Simulation summary

## aqueous conversion of [La(SO4)(H2O)7]⁺ (capped square antiprismatic, singlet, ligand bound by 2 sulfuryl O) to [La(SO4)(H2O)7]⁺ (square antiprismatic, singlet, ligand bound by 1 sulfuryl O), ligand, in any protonation state: sulfate
r2SCAN-D4/SMD//B3LYP-D4 with no outer waters results
remark: not checked against measurements
ΔG⦵ at 25 °C: 9.2 kJ mol⁻¹

## aqueous conversion of [Hg(C2H3N3)(H2O)5]²⁺ (octahedral, singlet, ligand bound by 1 ring N, protonated at ring N) to [Hg(C2H3N3)(H2O)4]²⁺ (trigonal bipyramidal, singlet, ligand bound by 1 ring N, protonated at ring N), balanced by liquid water; ligand, in any protonation state: 1,2,4-triazole
r2SCAN-D4/SMD//B3LYP-D4 with no outer waters results
remark: not checked against measurements
ΔG⦵ at 25 °C: 1.8 kJ mol⁻¹

## aqueous conversion of [Al(C4H4O4)(H2O)5]⁺ (octahedral, singlet, ligand bound by 1 carboxyl O) to [Al(C4H4O4)(H2O)4]⁺ (octahedral, singlet, ligand bound by 2 carboxyl O), balanced by liquid water; ligand, in any protonation state: succinate
ωB97M-V/SMD//B3LYP-D4 with no outer waters results
remark: not checked against measurements
ΔG⦵ at 25 °C: 2.1 kJ mol⁻¹

## aqueous conversion of [Bi(NO3)(H2O)7]²⁺ (square antiprismatic, singlet, ligand bound by 1 O) to [Bi(NO3)(H2O)6]²⁺ (dodecahedral, singlet, ligand bound by 2 O), balanced by liquid water; ligand, in any protonation state: nitrate
r2SCAN-D4/SMD//B3LYP-D4 with no outer waters results
remark: not checked against measurements
ΔG⦵ at 25 °C: -3.7 kJ mol⁻¹

## aqueous conversion of [Cr(C2H8N2)(H2O)4]³⁺ (octahedral, quartet, ligand bound by 2 amine N) to [Cr(C2H9N2)(OH)(H2O)4]³⁺ (octahedral, quartet, ligand bound by 1 amine N, protonated at amine N), balanced by liquid water; ligand, in any protonation state: ethylenediamine
ωB97M-V/SMD//B3LYP-D4 with 12 explicit outer waters and a learned potential's vibrations results
remark: not checked against measurements; unsure by about 10 kJ/mol
ΔG⦵ at 25 °C: 10.0 kJ mol⁻¹

## the aqueous conversion of [Cu(C2H2N3)(H2O)4]⁺ (square pyramidal, doublet, ligand bound by 1 ring N) to [Cu(C2H2N3)(H2O)3]⁺ (square planar, doublet, ligand bound by 1 ring N), balanced by liquid water; ligand, in any protonation state: 1,2,3-triazole
PBE0-D3(BJ)/SMD//B3LYP-D4 with no outer waters results
remark: not checked against measurements
ΔG⦵ at 25 °C: 8.2 kJ mol⁻¹

## aqueous conversion of [Y(OH)3(H2O)4] (capped octahedral, singlet) to [Y(OH)3(H2O)2] (trigonal bipyramidal, singlet), equation balanced using liquid H2O
PBE0-D3(BJ)/SMD//B3LYP-D4 with no outer waters results
remark: not checked against measurements
ΔG⦵ at 25 °C: -11.6 kJ mol⁻¹

## aqueous conversion of [Cd(NH2OH)(H2O)5]²⁺ (octahedral, singlet, ligand bound by 1 amine N, protonated at O on N) to [Cd(NH2OH)(H2O)4]²⁺ (trigonal bipyramidal, singlet, ligand bound by 1 amine N, protonated at O on N), balanced by liquid water; ligand, in any protonation state: hydroxylamine
LC-ωPBE-D3(BJ)/SMD//B3LYP-D4 with no outer waters results
remark: not checked against measurements
ΔG⦵ at 25 °C: 7.5 kJ mol⁻¹

## aqueous conversion of [SnCl(OH)(H2O)2] (seesaw, singlet) to [SnCl(OH)(H2O)] (trigonal pyramidal, singlet), equation balanced using liquid H2O
PBE0-D3(BJ)/SMD//B3LYP-D4 with no outer waters results
remark: not checked against measurements
ΔG⦵ at 25 °C: -7.1 kJ mol⁻¹

## aqueous conversion of [Hf(C3H6NO2)(OH)3(H2O)] (distorted octahedral, singlet, ligand bound by 1 amine N and 1 carboxyl O) to [Hf(C3H7NO2)(OH)4(H2O)] (octahedral, singlet, ligand bound by 1 carboxyl O, protonated at amine N), balanced by liquid water; ligand, in any protonation state: β-alaninate
ωB97M-V/SMD//B3LYP-D4 with no outer waters results
remark: not checked against measurements
ΔG⦵ at 25 °C: 6.1 kJ mol⁻¹

## aqueous conversion of [Cd(C3H4N2)(H2O)5]²⁺ (octahedral, singlet, ligand bound by 1 ring N, protonated at ring N) to [Cd(C3H4N2)(H2O)6]²⁺ (pentagonal bipyramidal, singlet, ligand bound by 1 ring N, protonated at ring N), balanced by liquid water; ligand, in any protonation state: pyrazole
r2SCAN-D4/SMD//B3LYP-D4 with no outer waters results
remark: not checked against measurements
ΔG⦵ at 25 °C: 5.0 kJ mol⁻¹

## the aqueous conversion of [In(C10H12N2O8)(H2O)2]⁻ (dodecahedral, singlet, ligand bound by 2 amine N and 4 carboxyl O) to [In(C10H12N2O8)(H2O)]⁻ (pentagonal bipyramidal, singlet, ligand bound by 2 amine N and 4 carboxyl O), balanced by liquid water; ligand, in any protonation state: ethylenediaminetetraacetate
r2SCAN-D4/SMD//B3LYP-D4 with no outer waters results
remark: not checked against measurements
ΔG⦵ at 25 °C: -15.7 kJ mol⁻¹

## aqueous conversion of [Zr(O2)(OH)3(H2O)]⁻ (roughly trigonal prismatic, singlet, ligand bound by 2 O) to [Zr(HO2)(OH)4]⁻ (trigonal prismatic, singlet, ligand bound by 1 O and 1 OH, protonated at coordinated O), balanced by liquid water; ligand, in any protonation state: peroxide
PBE0-D3(BJ)/SMD//B3LYP-D4 with no outer waters results
remark: not checked against measurements
ΔG⦵ at 25 °C: 15.0 kJ mol⁻¹

## the aqueous conversion of [MoO2(C9H6NO)(OH)(H2O)] (distorted octahedral, singlet, ligand bound by 1 phenolic O and 1 ring N) to [MoO2(C9H6NO)(OH)] (trigonal bipyramidal, singlet, ligand bound by 1 phenolic O and 1 ring N), balanced by liquid water; ligand, in any protonation state: 8-hydroxyquinolinate
LC-ωPBE-D3(BJ)/SMD//B3LYP-D4 with no outer waters results
remark: not checked against measurements
ΔG⦵ at 25 °C: -2.6 kJ mol⁻¹

## aqueous conversion of [Ga(NH3)3(OH)(H2O)2]²⁺ (octahedral, singlet) to [Ga(NH3)3(OH)(H2O)]²⁺ (trigonal bipyramidal, singlet), equation balanced using liquid H2O
PBE0-D3(BJ)/SMD//B3LYP-D4 with no outer waters results
remark: not checked against measurements
ΔG⦵ at 25 °C: -5.3 kJ mol⁻¹

## aqueous conversion of [Y(HPO4)(H2O)8]⁺ (capped square antiprismatic, singlet, ligand bound by 1 phosphoryl O, protonated at phosphoryl O) to [Y(HPO4)(H2O)7]⁺ (square antiprismatic, singlet, ligand bound by 1 phosphoryl O, protonated at phosphoryl O), balanced by liquid water; ligand, in any protonation state: phosphate
ωB97M-V/SMD//B3LYP-D4 with no outer waters results
remark: not checked against measurements
ΔG⦵ at 25 °C: -7.6 kJ mol⁻¹